r2SCAN predicts that Sn3Ge (space group P-4m2) ((001) plane strained biaxially by -2.4%) has a volume of 31.2 Å³ per atom.

PBEsol predicts that SrBiO2I (space group Cmcm) ((010) plane strained biaxially by -0.5%) has a lowest optical phonon at the zone centre (negative if imaginary) of 55.85 cm⁻¹, a mean electronic relative permittivity of 5.070 and a long-wavelength refractive index (mean over directions) of 2.252.

LDA predicts that C (space group R-3m) (+2% biaxial strain in the (0001) plane) has an energy relative to the unstrained cell of 26.38 meV/atom and a mean in-plane stress, positive in tension of 22.88 GPa.

MACE-MPA-0 (machine-learned potential) gives Pb5SSe4 (space group I4/mmm) an elastic constant C44 of 14.29 GPa, a Poisson's ratio (Hill average) of 0.287, a longitudinal speed of sound in a polycrystal of 3.089 km/s, a transverse speed of sound in a polycrystal of 1.689 km/s and an elastic Debye temperature of 181.2 K.